Calculations on an adatom of fluorine on the (100)-oriented copper surface (1.7 F atoms/nm², most stable site) with BEEF-vdW on rescaled rev-vdW-DF2 geometries (remark: the same calculation in rev-vdW-DF2 missed its lab check on pure metals; has an imaginary mode, so a lower structure may lie near) yield a F adsorption energy, reference gaseous HF minus one-half H2, negative = exothermic of -0.38 eV.
With r²SCAN+rVV10, we obtain for wz-ZnO with a cation-site Cd concentration of 25% ((0001) film at 0% biaxial strain, one quasi-random Zn36Cd12O48 cell, single domain) (remark: this method missed its lab check) a piezoelectric modulus d33,f of a laterally clamped film along the surface normal of 7.89 pm/V.
Calculations on the beryllium–beryllium complex (Be(B)–Be(B)) in hexagonal boron nitride (at the measured lattice, charge 0, spin 1, about C1 symmetry) with PBEsol on HSE06 geometries yield a combined contribution of all boron atoms to the net spin magnetisation of 0.05 electrons, a combined contribution of all beryllium atoms to the net spin magnetisation of 0.04 electrons and a combined contribution of all nitrogen atoms to the net spin magnetisation of 1.92 electrons.
Calculations on the transition state of the gas-phase protolysis Rh(EtCp)(chd) + CH3OH → Rh(CH3O)(chd) + EtCpH (singlet path; EtCpH: 1-ethylcyclopentadiene, chd: 1,3-cyclohexadiene) with ωB97X-D3(BJ) yield a magnitude of the imaginary vibrational frequency of 650 cm-1 and a Hirshfeld fragment charge (first reactant) of 0.18 e.